Computed values

GGA-PBEsol run on amorphous SiO₂ with 4.1 OH/nm², band of the bend of OH bonded to Si (the highest in wavenumber of 3 such; one mode per cell) at the reacting site after the step O-H* + SiH3(NiPr2) → O-SiH3* + HNiPr2, 1.5 nm² surface cell (remark: not checked against measurements; one small patch, and a learned potential made the glass; the product may have lower forms) finished: infrared intensity I⊥ (per cell, field perpendicular to the surface plane) = 16 km/mol